Calculated properties

HSE06 ΔSCF on r²SCAN+rVV10 geometries gives a C atom (in C4H10AlO4; bonded to H, O and 2 C) of the adsorbed product of the step O-AlMe(OiPr)* + O3 → O-Al(OiPr)(CH2-OOOH)* (earlier: AlMe2(OiPr) monomer binds at O-H and loses Me as CH4) on OH-terminated α-cristobalite SiO2(101) bearing 4.9 single Si–OH groups per square nanometer (adsorption density 0.61 nm⁻²) (remark: not checked against measurements; the product may have lower forms) a C 1s core-level shift with respect to C bound to H, O and 2 C in gas-phase dimethylaluminum isopropoxide of 0.00 eV.
PBEsol ΔSCF on r²SCAN+rVV10 geometries predicts that a C atom (bonded to 2 H and 2 C) of intact adsorbed (2,4-dimethylpentadienyl)(ethylcyclopentadienyl)ruthenium on clean W(110) surface (adsorption density 0.88 nm⁻²) (remark: not checked against measurements; partly dissociated, with a bond stretched by over 18%) has a core-level C 1s binding-energy shift (relative to C bonded to 2 H and 2 C in gaseous Ru(EtCp)(dmpd), after adding the adsorbate-free surface's work function) of -0.60 eV.